First-principles data

Ca8Si19O40F12 in P1 by r2SCAN -> theoretical bandgap energy 5.4 eV
Cs2PbO3 in Cmcm by r2SCAN -> formation enthalpy -1.4 eV per atom